DFT results

GFN1-xTB (tight binding) gives ordered InP₀.₂₅As₀.₅Sb₀.₂₅ (Pmm2) (+2.4% biaxial strain in the (001) plane) a volume of 29.4 Å³/atom.